DFT results

| Crystal | Symmetry | System | Theory | Remark | Result |
|---|---|---|---|---|---|
| interstitial H near SiO2 on Si-strained Si0.5Ge0.5(001) | - | 0.4 Å into the amorphous SiO2 from interface 1, bonded to 1 Si at charge +1, bonded to 1 Si at charge -1, Fermi level at the VBM of Si0.5Ge0.5, against H2 molecules | HSE06 | one site in one model; not checked against measurements | E_form(q = +1) -0.06 eV |
| P42/nmc tetragonal Hf0.5Zr0.5O2, Ga on 6.25% of cation sites, compensating O vacancies on 1.56% of O sites | - | in-plane cell vectors of the polar phase's (111) plane scaled by +3% biaxial strain, own orientation of lowest energy, one special quasi-random Hf15Zr15Ga2O63 cell | HSE06 on r2SCAN+rVV10 geometries | the same calculation in r2SCAN+rVV10 missed its lab check; the tetragonal cell is distorted, and is tetragonal only on average | E − E(monoclinic film) 21.0 meV per formula unit |
| wurtzite AlN alloyed with Mg and Zr at 16.7% and 16.7% of the cation sites, respectively | - | fully relaxed, single Al32Mg8Zr8N48 SQS | r2SCAN+rVV10 | - | clamped static relative permittivity perpendicular to the c axis 9.45; ε33^S (static) 12.79 |
| a free-standing (011) film of 6 cation layers cut from polar orthorhombic (Pca21) ZrO2 | - | polar axis c, with 3 H2O taken up on each face and 1 × (H⁺ taken off on the positive face and H⁺ added on the negative face) per 38 Å² cell | PBEsol on r2SCAN+rVV10 geometries | not checked against measurements | surface formation energy (mean of both faces, relative to the crystal and free H2O at 0 K) -0.19 J/m²; relative energy ΔE taking the bulk m-phase (P21/c) and isolated H2O at 0 K as zero -21.3 meV per cation; energy of the parent bulk crystal relative to the bulk monoclinic (P21/c) phase 52.3 meV per cation |
| wurtzite AlN | P63mc | C on N's site next to Ti on Al's site, in its lowest form at each charge | HSE06 | not checked against measurements | relaxation volume for q = +1, EF at the VBM 5.8 Å³; ΔV_rel (q = +1, EF = EC) 12.7 Å³; slope of defect formation energy vs. (001) biaxial tensile strain, charge state +1, Fermi level at VBM -112 meV/%; dE^f/dε under [100] uniaxial tension, charge state +1, EF = EV -40 meV/% |
| (110) slab in vacuum with 10 cation layers cleaved from bulk rock-salt MgO (space group Fm-3m) | - | uncovered surfaces | r2SCAN+rVV10 | not checked against measurements | ECoN in cation layer 1 from the surface (mean of both sides) 3.9; ECoN in cation layer 2 from the surface (mean of both sides) 5.9; ECoN in cation layer 3 from the surface (mean of both sides) 6.0; ECoN in cation layer 4 from the surface (mean of both sides) 6.0; ECoN in cation layer 5 from the surface (mean of both sides) 6.0 |
| amorphous indium gallium zinc oxide with an atomic ratio of In:Ga:Zn = 1:2:1 | - | In atom (bonded to 5 O at 2.10 to 2.20 Å), pristine structure from quench run 1 | HSE06 on r2SCAN geometries | such values missed their lab check, which had only other elements; a learned potential made the glass | C_Q (e²qQ/h) of ¹¹⁵In 246 MHz |
| bare Cu(111) | - | ordered monolayer of the phosphonic acid C6H6F9O3P (R-PO(OH)2 → RPO3H* + ½ H2, R = 1H,1H,2H,2H-perfluorohexyl), 2.6 molecules per nm², 1 per cell | rev-vdW-DF2 | this kind of calculation missed its lab check | monolayer thickness (top atom of the uncoated surface to top atom of the molecules, excluding H) 9.2 Å |
| antiparallel bilayer of BN in Ab Ba stacking | - | site letters run upward through the stack, cations lowercase and anions uppercase | r2SCAN+rVV10 | - | interlayer separation measured between the facing planes of atoms 3.302 Å; interlayer shear mode of rigid layers 34.7 1/cm; rigid-layer LBM frequency 87.0 1/cm |
| the gas-phase dissociative ionization e⁻ + GeHMeCl → GeMeCl⁺ + H + 2 e⁻ | - | - | PBE0-D3(BJ)//ωB97X-D3(BJ) | not checked against measurements | thermodynamic energy threshold E_thr at 0 K 10.52 eV |
| the reaction CH3CH2CH3* → CH3CH2CH2* + H* on Si-terminated tetragonal MoSi2(112) | - | - | RPBE//rev-vdW-DF2 | the reactant is unbound in this method, so this means little | Ea from the adsorbed reactant 1.62 eV |
| Pca2₁ Hf0.5Zr0.5O2 with 6.25% Mg on cation sites, compensated by vacancies on 3.12% of O sites | - | single-domain (001) epitaxial film at 0% in-plane biaxial strain, single Hf15Zr15Mg2O62 SQS, 1 ∥ long axis, 3 ∥ polarization defined relative to the fluorite phase | LDA | not checked against measurements | d33,f (clamped film, out-of-plane) -1.87 pm/V |
| amorphous Al2O3 with 7.2 OH per nm² | - | reaction C4H12NSi* + H2 → C4H13NSi + H* at a full inhibitor layer of bis(dimethylamino)dimethylsilane (bound by SiMe2(NMe2)2 + H* → SiC4H12N* + C2H7N; 1.8 per nm²), 1.11 nm² cell, gas at 10 Pa | transition-state theory on ωB97M-V//r2SCAN+rVV10 | r2SCAN+rVV10 missed its lab check on layers' densities and losses; one patch of a glass that a learned potential made; the slab has a lower form; with estimated vibrations | log10 k_fwd (k_fwd in s⁻¹, adsorbed reactant) at 250 °C -12.4 |
| wurtzite AlN alloyed with Sc at 33.3% of the cation sites | - | (0001) film with εxx = εyy = -3% in the film plane, one Al32Sc16N48 SQS supercell, all dipoles reversed together via the layered hexagonal structure | LDA | the same calculation in r2SCAN+rVV10 missed its lab check; real films switch at far lower fields | homogeneous-switching coercive field from the path's steepest slope, forward 33.8 MV/cm; homogeneous-switching coercive field from the path's steepest slope, backward 33.9 MV/cm |
| 4H-SiC | #186 | V_C–Ti_Si complex, C_h–Si_k site pair, total magnetization 0 μ_B (q = 0) and 1 μ_B (q = -1) | DD-r2SCAN | the spin is unsure; a lower electronic state was found; such values missed their lab check | E_rel (q = 0, from the q = -1 geometry) 0.47 eV; Huang–Rhys S of the final charge state 0 after a vertical transition at the geometry of charge state -1 9.5; ħΩ (charge 0, 0/-1 configuration coordinate) 44 meV; E_rel (q = -1, from the q = 0 geometry) 0.48 eV; Huang–Rhys S of the final charge state -1 after a vertical transition at the geometry of charge state 0 9.4; ħΩ (charge -1, 0/-1 configuration coordinate) 46 meV |
| amorphous InGaZnO4 (cooled at 270 K/ps) | - | In atom (bonded to 5 O; 2.60 Å from the defect) at an O vacancy (charge +2; the missing O was bonded to 2 In and 2 Zn; nearest metals Zn at 1.6 Å, Zn at 1.9 Å, In at 2.5 Å, In at 2.6 Å and Ga at 3.0 Å) | LAK on r2SCAN geometries | such values missed their lab check, which had only other elements; a learned potential made the glass; includes a lasting rearrangement of the glass | C_Q (e²qQ/h) of ¹¹⁵In 236 MHz |
| interstitial O in amorphous In-Ga-Zn oxide (In:Ga:Zn = 5:1:3) | - | at a site where it rests at charge 0 as a peroxide ion, with O bonded to Zn at 2.02 Å, Zn at 2.10 Å, In at 2.23 Å, and O bonded to Zn at 2.00 Å, In at 2.31 Å | r2SCAN | a learned potential made the glass; not checked against measurements, and a related check on crystals missed; a single hole may be bound too weakly; one site in one model | correlation energy U 0.03 eV |
| amorphous SiO2 with 4.1 OH per nm² | - | etch step (*O)2SiF2 + NH3(g) → (*O)SiF2(NH2) + *OH (NH3 breaking the Si-O back bond; once the site has reacted with 1 HF), at the Si that starts bonded to F at 1.57, F at 1.58, O at 1.59 and O at 1.61 Å, whose 1.59 Å bond breaks, 1.45 nm² cell | r2SCAN+rVV10 | one patch of a glass that a learned potential made; one site of one small amorphous model; other bonds change too; the saddle covers only part of the step; the surface is metastable, as it has a lower form | Si-N distance at the transition state (a bond that the reaction forms) 1.80 Å; O-H distance at the transition state (a bond that the reaction forms) 1.97 Å; scissile N–H bond length in the transition structure 1.03 Å; scissile Si–O bond length in the transition structure 3.27 Å |
| gaseous NF⁺ | - | doublet, cation of: nitrogen monofluoride | ωB97X-D3(BJ) | - | nitrogen–fluorine distance 1.178 Å |
| amorphous indium gallium zinc oxide with an atomic ratio of In:Ga:Zn = 3:1:2 | - | In atom (neighbours O at 2.08, 2.09, 2.11, 2.12 and 2.25 Å; nearest metal Ga at 3.12 Å; 4.31 Å from the defect) at an O vacancy (charge +1; the missing O was bonded to 1 In, 2 Ga and 1 Zn; nearest metals In at 1.8 Å, Ga at 2.1 Å, Zn at 2.1 Å, Ga at 2.2 Å and In at 3.8 Å) | r2SCAN | not checked against measurements; a learned potential made the glass; it may ionize in a larger cell; this method's Ga and In couplings were 30 to 70% too small in two measured radicals; the isotropic part lacks core polarization; this form is never the stable one in HSE06 | ¹¹⁵In isotropic hyperfine coupling constant 113 MHz; ¹¹⁵In HFCC (smallest-magnitude principal component) 111 MHz; principal value of A(¹¹⁵In) with the second-largest magnitude 112 MHz; ¹¹⁵In A-tensor principal value (largest by absolute value) 117 MHz |
| amorphous Al2O3/bixbyite In2O3(001) heterostructure containing a near-interface N_O center with extra H | - | 0.1 Å inside the bixbyite In2O3 layer, measured from interface 1 | HSE06 | one site in one model; not checked against measurements | binding energy of H relative to a free H atom (positive if bound), charge state 0 before and after binding 4.76 eV; H binding energy relative to the gas-phase atom (positive when bound, electron chemical potential at the CBM of bixbyite In2O3) 4.23 eV |
| wurtzite GaN with Sc on 33.3% of the cation sites | - | (0001) film at +3% biaxial strain, one quasi-random Ga32Sc16N48 cell | r2SCAN+rVV10 | - | average Bader charge of Ga 1.63 e; average Bader charge of Sc 1.91 e; average Bader charge of N -1.72 e |
| solid Ru(C5H4Me)(CO)2I | - | molecular crystal, space group P-1, 2 formula units per primitive cell | PBE0-D4//rev-vdW-DF2 | the same calculation in rev-vdW-DF2 missed its lab check on differences between like compounds; melting and decomposition are ignored; this method overstates metal-organics' vapor pressures, on average over tenfold | base-10 logarithm of the vapor pressure in Pa at 25 °C -0.8; base-10 logarithm of the vapor pressure in Pa at 50 °C 0.5; base-10 logarithm of the vapor pressure in Pa at 100 °C 2.5; base-10 logarithm of the vapor pressure in Pa at 150 °C 4.1; T_sub(P_vap = 1 Torr) 362 K |
| reaction Si2H6* → 2 SiH3* on Sc/Si-terminated ScSi(010) (axes c < a < b) | - | - | rev-vdW-DF2 | this method missed its lab check; the barrier may be too low, as DFT didn't follow the whole path; an earlier saddle may be higher; the saddle is mainly another motion than the bond's breaking | Ea from the adsorbed reactant 0.52 eV; transition-state energy referenced to the vapour-phase reactant -1.32 eV |